Calculated properties

Task: estimate the optB88-vdW result for a neutral Ga-on-Pt antisite defect in cubic Pt3In8Ga in Pm-3m (24-atom supercell, referenced to the pure elements) (remark: doubtful: it includes the strain energy of another functional's geometry).
Answer: formation enthalpy 1.73 eV

Task: estimate the r2SCAN result for a neutral interstitial C atom in α-tungsten diphosphide (supercell size: 36 atoms, chemical potential limit: W-rich).
Answer: formation enthalpy 3.48 eV

Q: What does PBEsol give for a neutral P vacancy (site 3 of 5) in TaNb3P4 in P1 (32-atom cell, from the pure elements)?
A: The formation enthalpy is 4.54 eV.

Q: What does r2SCAN give for a neutral native C interstitial in orthorhombic V4C3 in Cmmm (supercell size: 28 atoms, chemical potential limit: C-rich)?
A: The formation enthalpy is -0.98 eV.

Q: What does HSE06 give for a neutral vanadium-on-Zn antisite defect in tetragonal VPd9Zn2 in P4/mmm (48-atom supercell, referenced to the pure elements) (remark: doubtful: it includes the strain energy of another functional's geometry)?
A: The formation enthalpy is 0.06 eV.

Task: estimate the r2SCAN+rVV10 result for a neutral Cl vacancy in Na3MoCl6 in P-31c (40-atom cell, from the pure elements).
Answer: formation enthalpy 3.80 eV

Task: estimate the HSE06 result for a neutral As-on-In antisite defect (site 1 of 4) in rhombohedral In8As7Sb in R3 (32-atom supercell, referenced to the pure elements) (remark: doubtful: it includes the strain energy of another functional's geometry).
Answer: formation enthalpy 1.26 eV

Task: estimate the r2SCAN result for a neutral Al vacancy (site 1 of 4) in ScAl4N5 in Cm (50-atom cell, from the pure elements).
Answer: formation enthalpy 9.22 eV

Task: estimate the BLYP result for a neutral Ge-site vacancy in tetragonal Hf2TaGe2 in P4/mbm (30-atom supercell, referenced to the pure elements) (remark: doubtful: it includes the strain energy of another functional's geometry).
Answer: formation enthalpy 2.09 eV

Q: What does AM05 give for a neutral Rh-site vacancy in tetragonal Y2HfRh2 in P4/mbm (30-atom supercell, referenced to the pure elements) (remark: doubtful: it includes the strain energy of another functional's geometry)?
A: The formation enthalpy is 2.31 eV.

Q: What does r2SCAN give for a neutral Ge-on-Si antisite defect (site 1 of 2) in tetragonal Ge3Si2 in I-4m2 (supercell size: 30 atoms, chemical potential limit: Si-rich)?
A: The formation enthalpy is -0.04 eV.

Q: What does optB86b-vdW give for a neutral O vacancy (site 5 of 8) in HfTi3O8 in Cm (36-atom cell, from the pure elements) (remark: doubtful: it includes the strain energy of another functional's geometry)?
A: The formation enthalpy is 6.16 eV.

Q: What does HSE06+D3(BJ) give for a neutral Te vacancy in HfSnS2Te2 in P-3m1 (24-atom cell, from the pure elements) (remark: doubtful: it includes the strain energy of another functional's geometry)?
A: The formation enthalpy is 3.70 eV.

Q: What does LDA give for a neutral P-on-In antisite defect (next to 1 N) in orthorhombic In4NP3 in Pmm2 (32-atom supercell, referenced to the pure elements) (remark: doubtful: it includes the strain energy of another functional's geometry)?
A: The formation enthalpy is 1.46 eV.

Task: estimate the PBEsol result for a neutral La vacancy in LaPt2Al3 in P6/mmm (36-atom cell, from the pure elements).
Answer: formation enthalpy 4.57 eV

Q: What does LDA give for a neutral interstitial H atom in trigonal SrAlSi2 in P-3m1 (32-atom supercell, referenced to the pure elements) (remark: doubtful: it includes the strain energy of another functional's geometry)?
A: The formation enthalpy is -0.14 eV.

Q: What does r2SCAN give for a neutral Sb-on-Te antisite defect (next to 3 Ge and 3 Sb) in rhombohedral InSbGeTe4 in R3m (28-atom supercell, referenced to the pure elements) (remark: doubtful: it includes the strain energy of another functional's geometry)?
A: The formation enthalpy is 0.69 eV.

Task: estimate the PBEsol result for a neutral Ba-on-K antisite in KBaHgSb in F-43m (32-atom cell, from the pure elements) (remark: doubtful).
Answer: formation enthalpy -0.57 eV

Q: What does r2SCAN give for a neutral native Au interstitial in trigonal Mg3Y3PdAuCu in P3 (27-atom supercell, referenced to the pure elements)?
A: The formation enthalpy is 0.02 eV.

Q: What does r2SCAN give for a neutral Al-on-Sn antisite (4-fold site) in BaAl2Sn2 in P4/nmm (30-atom cell, from the pure elements)?
A: The formation enthalpy is 0.42 eV.

Task: estimate the PBEsol result for a neutral Pd-site vacancy (site 3 of 3) in tetragonal Ca2Pd3AuSi4 in P-4m2 (40-atom supercell, referenced to the pure elements).
Answer: formation enthalpy 1.87 eV

Q: What does r2SCAN+rVV10 give for a neutral O-site vacancy (site 2 of 8) in rhombohedral MgZn7O8 in R3m (48-atom supercell, referenced to the pure elements) (remark: doubtful: it includes the strain energy of another functional's geometry)?
A: The formation enthalpy is 4.32 eV.

Task: estimate the r2SCAN+D3(BJ) result for a neutral native P interstitial in tetragonal CsCaP in P4/nmm (48-atom supercell, referenced to the pure elements) (remark: doubtful: it includes the strain energy of another functional's geometry).
Answer: formation enthalpy 0.54 eV

Q: What does rVV10 give for a neutral S-site vacancy (site 2 of 4) in orthorhombic TaNb2MoS8 in Pmm2 (24-atom supercell, referenced to the pure elements)?
A: The formation enthalpy is 2.46 eV.